We ran B2GP-PLYP-D3(BJ)//ωB97X-D3(BJ) on the gas-phase electron–RuOBr₂ collision process yielding the RuBr₂⁺ fragment ion, a neutral O atom and 2 free electrons (remark: not checked against measurements; a ground state's spin is unsure) and found that its 0 K thermochemical limit for the reaction is 14.04 eV. We ran r²SCAN-D4//ωB97X-D3(BJ) on the gas-phase dissociative electron attachment e⁻ + Mo(vinyl)F5 → Mo(vinyl)F4 + F⁻ (remark: not checked against measurements) and found that its 0 K thermochemical limit for the reaction is 0.25 eV. When the gas-phase dissociative electron attachment e⁻ + WO(NH2) → WO⁻ + NH2 is calculated with B2GP-PLYP-D3(BJ)//ωB97X-D3(BJ) (remark: not checked against measurements), the 0 K thermochemical limit for the reaction is 3.03 eV. When the gas-phase dissociative electron attachment e⁻ + Mo(NtBu)F2 → MoF2 + NtBu⁻ is calculated with ωB97M-V//ωB97X-D3(BJ) (remark: not checked against measurements), the 0 K thermochemical limit for the reaction is 4.50 eV. When the gas-phase dissociative ionization e⁻ + YHEt2 → YHEt + C2H5⁺ + 2 e⁻ is calculated with CCSD(T)//ωB97X-D3(BJ) (remark: not checked against measurements), the 0 K thermochemical limit for the reaction is 10.98 eV. When the gas-phase ion-pair formation e⁻ + HNEtMe → CH2NHMe⁺ + CH3⁻ + e⁻ (parent molecule: ethylmethylamine) is calculated with PBE0-D3(BJ)//ωB97X-D3(BJ) (remark: not checked against measurements), the 0 K thermochemical limit for the reaction is 9.35 eV. When electron-impact ion-pair formation from gas-phase PBr₂ giving PBr⁺ and Br⁻ is calculated with B2GP-PLYP-D3(BJ)//ωB97X-D3(BJ) (remark: not checked against measurements), the 0 K thermochemical limit for the reaction is 8.33 eV. When the gas-phase ion-pair formation e⁻ + FeCpCl(CO) → FeCl(CO)⁺ + Cp⁻ + e⁻ is calculated with PBE0-D3(BJ)//ωB97X-D3(BJ) (remark: not checked against measurements; a ground state's spin is unsure), the 0 K thermochemical limit for the reaction is 8.85 eV. When the gas-phase ion-pair formation e⁻ + InMeI2 → InI2⁻ + CH3⁺ + e⁻ is calculated with ωB97M-V//ωB97X-D3(BJ) (remark: not checked against measurements), the 0 K thermochemical limit for the reaction is 8.99 eV. We ran PBE0-D3(BJ)//ωB97X-D3(BJ) on the gas-phase dissociative ionization e⁻ + Pt(OH) → Pt + OH⁺ + 2 e⁻ (remark: not checked against measurements; a ground state's spin is unsure) and found that its 0 K thermochemical limit for the reaction is 15.91 eV. We ran B2GP-PLYP-D3(BJ)//ωB97X-D3(BJ) on the gas-phase dissociative electron attachment e⁻ + W(OMe) → W + OCH3⁻ (remark: not checked against measurements; includes a large, rough spin-orbit shift; a ground state's spin is unsure) and found that its 0 K thermochemical limit for the reaction is 2.73 eV. We ran r²SCAN-D4//ωB97X-D3(BJ) on the fragmentation of gaseous HfCl(NH₂) into HfCl and NH₂⁻ upon electron capture (remark: not checked against measurements; the spin-orbit correction may lower a closed shell slightly too much) and found that its 0 K thermochemical limit for the reaction is 4.01 eV. We ran B2GP-PLYP-D3(BJ)//ωB97X-D3(BJ) on the gas-phase dissociative electron attachment e⁻ + MoMeF4 → MoF4 + CH3⁻ (remark: not checked against measurements) and found that its 0 K thermochemical limit for the reaction is 1.90 eV. We ran CCSD(T)//ωB97X-D3(BJ) on the gas-phase dissociative ionization e⁻ + MgH(tBu) → Mg(tBu)⁺ + H + 2 e⁻ (remark: not checked against measurements) and found that its 0 K thermochemical limit for the reaction is 9.04 eV. When the gas-phase ion-pair formation e⁻ + GeMe3(OMe) → GeMe3⁺ + OCH3⁻ + e⁻ is calculated with PBE0-D3(BJ)//ωB97X-D3(BJ) (remark: not checked against measurements), the 0 K thermochemical limit for the reaction is 8.68 eV. When the gas-phase dissociative ionization e⁻ + Co(OAc)2 → Co(OAc)⁺ + OAc + 2 e⁻ is calculated with B2GP-PLYP-D3(BJ)//ωB97X-D3(BJ) (remark: not checked against measurements), the 0 K thermochemical limit for the reaction is 12.13 eV. We ran CCSD(T)//ωB97X-D3(BJ) on the gas-phase dissociative ionization e⁻ + SiMeI → SiI⁺ + CH3 + 2 e⁻ (remark: not checked against measurements) and found that its 0 K thermochemical limit for the reaction is 10.17 eV. We ran CCSD(T)//ωB97X-D3(BJ) on the gas-phase dissociative ionization e⁻ + AlH2(SiMe3) → AlH(SiMe3) + H⁺ + 2 e⁻ (remark: not checked against measurements) and found that its 0 K thermochemical limit for the reaction is 17.09 eV. We ran r²SCAN-D4//ωB97X-D3(BJ) on the gas-phase dissociative ionization e⁻ + RuBr(CO)2 → RuBr(CO) + CO⁺ + 2 e⁻ (remark: not checked against measurements; a ground state's spin is unsure) and found that its 0 K thermochemical limit for the reaction is 16.39 eV. When the gas-phase ion-pair formation e⁻ + TiCl3(OEt) → TiCl2(OEt)⁺ + Cl⁻ + e⁻ is calculated with ωB97M-V//ωB97X-D3(BJ) (remark: not checked against measurements), the 0 K thermochemical limit for the reaction is 8.44 eV. When electron-impact ion-pair formation from gas-phase FeH₂(CO)₂ giving FeH(CO)₂⁺ and H⁻ is calculated with ωB97M-V//ωB97X-D3(BJ) (remark: not checked against measurements; a ground state's spin is unsure; a structure keeps a stray imaginary mode), the 0 K thermochemical limit for the reaction is 9.05 eV. We ran r²SCAN-D4//ωB97X-D3(BJ) on the gas-phase ion-pair formation e⁻ + PbMe → Pb⁺ + CH3⁻ + e⁻ (remark: not checked against measurements) and found that its 0 K thermochemical limit for the reaction is 8.69 eV. We ran r²SCAN-D4//ωB97X-D3(BJ) on the gas-phase dissociative ionization e⁻ + Ta(OMe)5 → Ta(OMe)4 + OCH3⁺ (rearranged) + 2 e⁻ (remark: not checked against measurements) and found that its 0 K thermochemical limit for the reaction is 11.72 eV. We ran B2GP-PLYP-D3(BJ)//ωB97X-D3(BJ) on dissociative electron capture by gaseous GaH₂(NiPr₂) to give GaH(NiPr₂) + H⁻ (remark: not checked against measurements) and found that its 0 K thermochemical limit for the reaction is 2.88 eV. When the gas-phase ion-pair formation e⁻ + HfCl3(acac) → HfCl2(acac)⁺ + Cl⁻ + e⁻ (acac: acetylacetonato) is calculated with r²SCAN-D4//ωB97X-D3(BJ) (remark: not checked against measurements), the 0 K thermochemical limit for the reaction is 6.85 eV. When the gas-phase dissociative ionization e⁻ + TaF5(NMe3) → TaF5 + NMe3⁺ + 2 e⁻ is calculated with ωB97M-V//ωB97X-D3(BJ) (remark: not checked against measurements), the 0 K thermochemical limit for the reaction is 9.20 eV. When the gas-phase dissociative electron attachment e⁻ + SbH2F → SbH2 + F⁻ is calculated with PBE0-D3(BJ)//ωB97X-D3(BJ) (remark: not checked against measurements), the 0 K thermochemical limit for the reaction is 0.97 eV. When the electron-induced cleavage of a free GaH₂(PH₃) molecule into neutral GaH₂, the PH₃⁺ fragment ion and 2 outgoing electrons is calculated with CCSD(T)//ωB97X-D3(BJ) (remark: not checked against measurements), the 0 K thermochemical limit for the reaction is 10.27 eV. When the gas-phase ion-pair formation e⁻ + SnMe(OH)3 → SnMe(OH)2⁺ + OH⁻ + e⁻ is calculated with CCSD(T)//ωB97X-D3(BJ) (remark: not checked against measurements), the 0 K thermochemical limit for the reaction is 9.46 eV. When the reaction WO(OH)₂(g) + e⁻ → W(OH)₂⁻(g) + O(g) is calculated with r²SCAN-D4//ωB97X-D3(BJ) (remark: not checked against measurements), the 0 K thermochemical limit for the reaction is 7.48 eV. When the reaction PtBr(CO)₂(g) + e⁻ → Pt(CO)₂⁻(g) + Br(g) is calculated with CCSD(T)//ωB97X-D3(BJ) (remark: not checked against measurements), the 0 K thermochemical limit for the reaction is 0.66 eV. When the gas-phase ion-pair formation e⁻ + AuCl(CNMe) → Au(CNMe)⁺ + Cl⁻ + e⁻ (CNMe: methyl isocyanide) is calculated with CCSD(T)//ωB97X-D3(BJ) (remark: not checked against measurements), the 0 K thermochemical limit for the reaction is 7.55 eV.